Computed values

Within r2SCAN, scandium trialuminide (Pm-3m, #221) (L12 structure, under a constant hydrostatic tension of 2 GPa, in tension along [111], other stresses relaxed, stress and strain counted from the hydrostatic state) is found to have a distance between the Al-Al neighbours that the load stretches most (at 12.5% tensile strain) of 3.145 Å, a distance between the Al-Al neighbours that the load stretches most (at 15% tensile strain) of 3.195 Å, a distance between the Al-Al neighbours that the load stretches most (at 17.5% tensile strain) of 3.244 Å, a distance between the Al-Al neighbours that the load stretches most (at 20% tensile strain) of 3.295 Å and a distance between the Al-Al neighbours that the load stretches most (at 22.5% tensile strain) of 3.345 Å.